Compound & Symmetry & Functional & Remark & Energy relative to the P1 structure [meV/atom] \\
\hline
fluorite-type SiO$_2$ & - & DFT (LDA) & doubtful: it includes the strain energy of another functional's geometry & 1048 \\
ZrSeTe & C2/m & HSE06+D3(BJ) & doubtful: it includes the strain energy of another functional's geometry & -4.03 \\